HfZrTiNi4AsP3 in Pm; GGA-PBEsol; mean atomic volume 14.1 A^3/atom
MgZrPd2 in Fm-3m, (110) surface, 9.2 Å film; EAM (force field); E_surf 1.36 J m-2